Computed values

r2SCAN+rVV10 predicts that cubic Ge(110) on top of orthorhombic Sb₂Se₃(100) has a W_sep of 0.77 J/m^2, a shortest nearest-neighbor distance across the interface of 2.40 angstrom and an interface dipole of 0.42 eV.